Simulation summary

## TiZrGeSi3 (C222)
DFT-r2SCAN results
V/N: 15.8 Å^3/atom

## Fe3Sn (0001) (P63/mmc), film thickness 8.5 Å
DFT-PBEsol results
surface formation energy: 1.70 J m⁻²

## Hf2TiS3Se3 (Cm), sheet, 1 monolayer
vdW-DF results
ionization potential: 5.87 eV

## GaInAsSb (11-20) (P3m1), film thickness 8.7 Å
DFT-PBEsol results
ionization potential: 4.84 eV

## Fe4CoPtNi2 (P4/mmm)
DFT-PBE results
density of states within about 0.4 eV of the Fermi energy: 0.853 states/eV per atom
spin polarization near E_F: -38.72 %
maximum local spin moment: 2.642 μ_B

## Bi2Sb2Se3Te3 (C2/m)
PBE+D3 results
formation enthalpy: -0.27 eV atom⁻¹

## anti-CdI2-type Ti2O (P-3m1)
DFT-PBE results
remark: doubtful: it includes the strain energy of another functional's geometry
formation enthalpy: -1.78 eV atom⁻¹

## MgZnSnGeO6 (R3)
MACE-MPA-0 (machine-learned potential) results
c44: 36.70 GPa
highest Γ-point phonon frequency of the simulation cell: 618.5 cm-1
formation energy referenced to the R3 phases of MgZnSn2O6 and MgZnGe2O6: 12.65 meV per atom
Voigt-Reuss-Hill Poisson ratio ν_VRH: 0.309
speed of sound (longitudinal, polycrystalline): 6.018 km s⁻¹
shear sound speed (polycrystalline): 3.161 km s⁻¹

## galena (PbS) (Fm-3m), (110) surface, 18.8 Å film
DFT-r2SCAN results
electron affinity (EA): 3.97 eV
measured: PbS (Fm-3m): electron affinity = 4.6 eV (300 K)

## FeNi2 (001) (I4/mmm), film thickness 15.9 Å
MEAM (force field) results
surface formation energy: 2.09 J m⁻²

## GaAl5P2As4 (010) (Cm), film thickness 18.0 Å
HSE06@PBE results
ionization potential: 5.70 eV

## CoAl2O4 (Fd-3m), neutral cobalt monovacancy, pure-element reservoirs, 56-atom supercell
DFT-PBEsol results
E_f: 1.29 eV

## GaGe2SbTe5 (P3m1), lead at the antimony position, site fraction 1/4
r2SCAN+rVV10 results
density of states within about 0.4 eV of the Fermi energy: 0.306 states/eV per atom

## Al3NPAs (11-20) (P3m1), film thickness 3.7 Å
WC results
remark: doubtful: it includes the strain energy of another functional's geometry
surface formation energy: 0.36 J m⁻²

## tetragonal SrHfO3 (100), film thickness 11.4 Å
DFT-PBEsol results
surface formation energy: 1.31 J m⁻²

## SnSi3C4 (P3m1), neutral tin-on-silicon antisite (site 1 of 3), pure-element reservoirs, 32-atom supercell
DFT (LDA) results
remark: doubtful: it includes the strain energy of another functional's geometry
E_f: 2.19 eV

## Mo3SeS5, sheet
DFT-PBEsol results
remark: doubtful
ionization potential: 5.68 eV

## LiCa2Mg (Fm-3m), silver at the lithium position, site fraction 1/8
DFT-PBE results
a-axis lattice constant: 7.919 Å
average distance from the dopant site to its 8 nearest neighbors: 3.324 Å
relative change in mean atomic volume: -1.304 %

## Hf2ZrTiN4 (P2/m)
SCAN results
density of states within about 0.4 eV of the Fermi energy: 0.384 states/eV per atom

## β-Si3N4
DFT-PBEsol results
a-axis lattice constant: 7.626 Å
cell length c: 2.910 Å
measured: a = 7.608, c = 2.911 Å (β (hP14))

## WMo3S3Se5 (P3m1), neutral S-on-Se antisite (site 5 of 5), 36-atom cell, from the pure elements
DFT-PBE results
remark: doubtful: it includes the strain energy of another functional's geometry
E_f: -0.55 eV

## La2Sb (100) (I4/mmm), film thickness 6.9 Å
DFT-PBEsol results
mean nearest-neighbour distance: 3.256 Å
height difference between the highest and lowest nuclei in the film: 5.776 Å
shortest nearest-neighbor distance: 3.221 Å

## VWSi4 (C2/m), (110) surface, 11.7 Å film
DFT-r2SCAN results
density of states within about 0.2 eV of the Fermi energy: 0.450 states/eV per atom

## Sn (Fm-3m), (111) surface, 10.9 Å film
DFT (LDA) results
remark: doubtful: it includes the strain energy of another functional's geometry
surface formation energy: 0.47 J m⁻²
measured: Sn (I41/amd): mean surface energy = 0.68 J/m² (at the melting point)